band alignment (HSE06, as a correction to r²SCAN+rVV10) gives a (010)-oriented surface of orthorhombic CsSmCdSe3 (space group Cmcm, No. 63) (remark: 4f levels left out) a barrier height min(Φe, Φh) from InP at the HSE06 level of -1.86 eV, a HSE06 valence band offset (hole barrier) from InP at the most stable surface of -1.86 eV and a HSE06 CBO vs. InP at the lowest-energy facet of 3.47 eV.